With GGA-PBEsol, we obtain for LaBiScAlO6 in R3 a mixing enthalpy with respect to R3 Bi2ScAlO6 and R3 La2ScAlO6 of 8.660 meV/atom.